First-principles data

An O atom (bonded to 3 In and 1 Zn; to 3 In and 2 Zn without the defect; 3.16 Å from the defect) at an O vacancy (charge 0; the missing O was bonded to 1 In and 2 Zn; nearest metals In at 1.2 Å, Zn at 2.3 Å, Zn at 2.4 Å, In at 3.0 Å and Zn at 3.1 Å) in amorphous multicomponent oxide with In, Ga and Zn cations in a mole ratio of 2:1:3 was studied in HSE06 on r2SCAN geometries (remark: such values missed their lab check; a learned potential made the glass; includes a lasting rearrangement of the glass), where its quadrupole coupling C_Q of ¹⁷O equals 2.44 MHz.